Crystal  Space group  Method  Shear modulus G [GPa]  Young's modulus [GPa]
Ca3Cu2Zn2P4  P-3m1  r2SCAN+rVV10  55  135
rhombohedral Pd3Se4  R-3m  DFT-r2SCAN  7  19
tetragonal SrRh2Ge2  I4/mmm  DFT-r2SCAN  60  147
orthorhombic CoP  Pnma  DFT-PBEsol  121  308
monoclinic Ca3Mg9Al8Si12O48  C2  DFT-r2SCAN  96  243
monoclinic BiSc3S6  P2_1/m  DFT-r2SCAN  36  92
triclinic Ga7SbSi8O28  P1  DFT-r2SCAN  62  158
trigonal SrNiTeO6  P312  DFT-r2SCAN  55  141
monoclinic AuSbTe  C2/c  r2SCAN+rVV10  25  62
rhombohedral CuGePTe  R3m  r2SCAN+rVV10  18  50
tetragonal La2YAs2  P4/mbm  DFT-r2SCAN  37  94
CaAg2O4  I41/a  DFT-r2SCAN  49  129
monoclinic Bi3InSe6  Pm  r2SCAN+rVV10  18  46
tetragonal FeBe16Sn7Ge8As32  P-4  DFT-r2SCAN  45  113
Al2SiTe  P-4m2  r2SCAN+rVV10  34  85
SbAsTeSe2  R3m  r2SCAN+rVV10  23  58